Simulation summary

Compound & Space group & Case & Method & Result \\
\hline
Sr₂IrZn₇ & P-4m2 & neutral Zn-site vacancy (VZn) (site 3 of 5), 30 atoms/cell & DFT-HSE06 & density of states within about 0.4 eV of the Fermi level 0.405 states/eV per atom \\
NiCu₃Al & R3m & - & DFT-PBEsol & lowest optical phonon at the zone centre (negative if imaginary) 79.74 cm⁻¹ \\
WOF₃ & Cmcm & freestanding sheet, 1 ML & HSEsol & work function 5.46 eV \\
L12 Pt₃Ag & - & Ag-site Si (SiAg), substituted fraction x = 1/8 & MACE-MPA-0 (machine-learned potential) & substitution energy -1.73 eV \\
TaOI₂ & - & neutral Ta-site vacancy (VTa) in a sheet, 32 atoms/cell & r2SCAN+D3(BJ)-ATM & work function 5.12 eV \\
Ga3AlNAs3 & Pm & neutral Ga vacancy (site 2 of 3), 32-atom cell, from the pure elements & SevenNet-l3i5 (machine-learned potential) & formation energy 1.60 eV \\
RbKSr₂I₆ & R3 & - & DFT-HSE06 & lattice constant a 8.767 Å; lattice constant c 22.48 Å \\
GaB₂P₂Sb & P3m1 & (11-20) facet, film 7.2 angstroms in thickness & DFT (LDA) & electron affinity 4.84 eV \\